Task: estimate the r2SCAN+rVV10 with HSE06 band edges result for a V (100)/MgMoN₂ (0001) stack, coincidence cell 3 (remark: this method failed a lab check: a barrier's change between two metals on one substrate).
Answer: electron barrier height 1.46 eV and hole barrier height -0.176 eV

Task: estimate the r2SCAN+rVV10 result for CuCl (110) with an AlP (110) overlayer.
Answer: work of separation (WoS) 1.33 J/m2, shortest nearest-neighbor distance across the interface 2.16 angstrom and interface dipole (ID) 0.480 eV

Q: What does r2SCAN+rVV10 with HSE06 band edges give for a LaSn₃ (110)/rhombohedral BaTiO₃ (112̄0) stack (remark: this method failed a lab check: a barrier's change between two metals on one substrate)?
A: The electron barrier height is 0.216 eV and the hole barrier height is 3.45 eV.

Task: estimate the r2SCAN+rVV10 result for BaAg₅ (101̄0) with an Ag₃Sn (001) overlayer.
Answer: work of separation (WoS) 1.75 J/m2, shortest nearest-neighbor distance across the interface 2.80 angstrom and work function difference (Ag₃Sn minus BaAg₅) 0.337 eV

Task: estimate the r2SCAN+rVV10 result for Os (0001)/ZnWO₄ (010) (wolframite structure) (remark: this method failed a lab check: a work of adhesion's change between two substrates).
Answer: interfacial cleavage energy 1.26 J/m2, W_adh (upper limit 2 × metal surface energy) 1.26 J/m2 and angle of contact 131 deg

Q: What does r2SCAN+rVV10 with HSE06 band edges give for an AlGaAs₂ (100) [zincblende (110)]/CsPbCl₃ (110) junction, coincidence cell 2?
A: The hole barrier from AlGaAs₂ into CsPbCl₃ is 0.487 eV and the electron barrier from CsPbCl₃ into AlGaAs₂ is 0.685 eV.

Q: What does r2SCAN+rVV10 with HSE06 band edges give for Pm-3m ZrRh3(110) on F-43m AlAs(110) (remark: this method failed a lab check: a barrier's change between two metals on one substrate)?
A: The electron barrier height is 0.900 eV and the hole barrier height is 1.08 eV.

Q: What does r2SCAN+rVV10 give for ZrSi₂ (021) with a VB (010) overlayer?
A: The work of separation (WoS) is 4.35 J/m2, the shortest nearest-neighbor distance across the interface is 2.12 angstrom and the work function difference (VB minus ZrSi₂) is -1.04 eV.

Task: estimate the r2SCAN+rVV10 with HSE06 band edges result for an InSe (0001) [P6̄m2]/Ge₄As₂Te₇ (0001) junction.
Answer: hole barrier from InSe into Ge₄As₂Te₇ -1.08 eV and electron barrier from Ge₄As₂Te₇ into InSe -0.140 eV

Task: estimate the r2SCAN+rVV10 result for Al₆Ge₅ (112̄0) with a Si (111) overlayer.
Answer: work of separation (WoS) 2.40 J/m2, shortest nearest-neighbor distance across the interface 2.37 angstrom and interface dipole (ID) 0.427 eV

Q: What does HSE06 with r2SCAN's spin-orbit shift give for monolayer Bi₂Te₃ stacked on monolayer PtSTe (remark: unreliable, as it has next to no gap)?
A: The computed energy gap of PtSTe is 1.23 eV.

Task: estimate the r2SCAN+rVV10 with HSE06 band edges result for a MnO₂ (100)/Si (100) junction.
Answer: hole barrier from MnO₂ into Si -1.41 eV and electron barrier from Si into MnO₂ -0.752 eV

Q: What does r2SCAN+rVV10 give for BaI₂ (001) with a CaPtO₃ (001) overlayer?
A: The shortest nearest-neighbor distance across the interface is 2.43 angstrom.

Q: What does DFT-r2SCAN give for ZnWO4 (P2/c)?
A: The formation energy per atom is -2.14 eV per atom.
As measured, it has a formation enthalpy of -294.6 kcal/mol (sanmartinite, 298 K).

Task: estimate the r2SCAN+rVV10 with HSE06 band edges result for F-43m NbRuSb(110) on Pca21 ZrO2(110).
Answer: hole barrier from NbRuSb into ZrO₂ 3.63 eV and electron barrier from ZrO₂ into NbRuSb -0.877 eV

Task: estimate the r2SCAN+rVV10 result for CuBSe₂ (110) with a Ti (101̄0) overlayer.
Answer: shortest nearest-neighbor distance across the interface 2.14 angstrom and interface dipole (ID) -0.457 eV

Q: What does r2SCAN with HSE06 band edges give for GaAs (100) contacted by Yb (remark: this method failed a lab check: a barrier's change between two contacts on one III–V crystal; this method failed a lab check: a barrier's change between two nitrides or other such compounds on Si or Ge)?
A: The electron barrier height is 0.0408 eV and the hole barrier height is 1.18 eV.
Experiment gives Yb on GaAs a Schottky barrier for electrons of 0.67 eV (film, 1e+16 carriers per cm³, MOCVD-grown GaAs, metal deposited in UHV, I-V).

Q: What does r2SCAN+rVV10 with HSE06 band edges give for a SrMg₂Sb₂ (0001)/rhombohedral Al₂O₃ (0001) junction?
A: The hole barrier from SrMg₂Sb₂ into Al₂O₃ is 4.42 eV and the electron barrier from Al₂O₃ into SrMg₂Sb₂ is -2.48 eV.

Task: estimate the r2SCAN+rVV10 result for InGaAs₂ (100) [zincblende (110)] with a LaTe (100) overlayer (remark: this method failed a lab check: work of separation).
Answer: work of separation (WoS) 0.974 J/m2

Task: estimate the r2SCAN+rVV10 with HSE06 band edges result for an AlNbO₄ (001)/ZnO (101̄0) junction.
Answer: hole barrier from AlNbO₄ into ZnO -1.73 eV and electron barrier from ZnO into AlNbO₄ 0.861 eV

Q: What does r2SCAN+rVV10 with HSE06 band edges give for Fm-3m Ag(100) on P21/c Pb2O3(10-1) (remark: this method failed a lab check: a barrier's change between two metals on one substrate)?
A: The electron barrier height is 0.338 eV and the hole barrier height is 1.65 eV.

Task: estimate the r2SCAN+rVV10 result for Au (111) with a NdPt₂ (110) overlayer, coincidence cell 2.
Answer: work of separation (WoS) 2.68 J/m2, shortest nearest-neighbor distance across the interface 2.59 angstrom and work function difference (NdPt₂ minus Au) -1.85 eV

Task: estimate the r2SCAN+rVV10 result for InP (110) with an YP (100) overlayer.
Answer: shortest nearest-neighbor distance across the interface 2.72 angstrom and interface dipole (ID) -1.03 eV

Task: estimate the DFT-r2SCAN result for Os₃Hf deposited on Al₂O₃ (remark: a learned potential made the glass; this method failed a lab check: effective work function on HfO₂).
Answer: Φ_m,eff 4.01 eV